Computed values

compound  symmetry  system  functional  remark  electronic density of states near the Fermi level (within about 0.2 eV) [states/eV per atom]  maximum atom-resolved spin moment [Bohr magnetons]
ordered Hf0.8Zr0.2Co  P4/mmm  (110) facet, slab thickness = 8.8 Å  DFT (PBEsol)  doubtful  0.736  0.000